DFT results

We ran PBEsol on As on P's site next to a vacancy of P in zinc-blende GaP (space group F-43m) (in the lowest form on its migration path) (remark: a rival form or path lies close; not checked against measurements) and found that its lowest diagonal component of the elastic dipole tensor in its principal axes, for charge state -1 and a Fermi level at the valence band edge (positive if it swells the crystal) is -14.5 eV, its middle of the three eigenvalues of the elastic dipole P, charge state q = -1, Fermi level pinned at the VBM, P > 0 for expansion is -14.3 eV and its largest principal value of the elastic dipole tensor in charge state -1 with the Fermi level at the VBM (positive for lattice expansion) is -0.2 eV. We ran HSE06 on a Ga_Mg center in rock-salt magnesium oxide (charge 0, spin 1/2, about Oh symmetry, nucleus: Mg with 6 O at 2.10 to 2.11 Å, 2.99 Å from the atom with the most spin, mean of 12 alike) (remark: this charge is never the stable one; the isotropic part lacks core polarization) and found that its ²⁵Mg principal hyperfine coupling constant of smallest magnitude is -0.75 MHz, its ²⁵Mg HFC principal component Aii (middle in magnitude) is -0.80 MHz and its ²⁵Mg principal hyperfine coupling constant of largest magnitude is -1.04 MHz. We ran DD-r2SCAN on the Mg_Si–Ti_Si pair in 4H-silicon carbide (on two quasi-cubic Si lattice sites, total spin moment 1 μB in the -1 charge state and 0 μB in the -2 charge state) (remark: such values missed their lab check) and found that its ΔE_rel at q = -1, initial geometry q = -2 is 0.36 eV, its S (q = -1, from the q = -2 geometry) is 5.1, its effective phonon energy ħΩ in charge state -1, along the -1/-2 configuration coordinate is 62 meV, its ΔE_rel at q = -2, initial geometry q = -1 is 0.43 eV, its S (q = -2, from the q = -1 geometry) is 5.7 and its effective phonon energy ħΩ in charge state -2, along the -1/-2 configuration coordinate is 69 meV. When an As dangling bond (back-bonded to two Ga and one In) with added Cl near the Al2O3/In0.5Ga0.5As(110) interface (d = 1.0 Å from interface 2 into In0.5Ga0.5As, lower In0.5Ga0.5As(110)/Al2O3 interface) is calculated with HSE06 (remark: one site in one model; the site was built around H, so may be tight; a lower structure may be missing; the passivant also bonds to other atoms; a nearby site is lower; a lower state of another sort isn't counted; not checked against measurements), the Cl binding energy at fixed charge state q = 0 (free-atom reference, positive = bound) is 1.40 eV, the Eb vs. free Cl atom (EF = EV of In0.5Ga0.5As, positive when bound) is 1.28 eV, the energy cost of removing the bound Cl as a free atom with EF at mid-gap of In0.5Ga0.5As is 1.02 eV and the energy released on binding a free Cl atom with the Fermi level at the bottom of the In0.5Ga0.5As conduction band is 0.76 eV.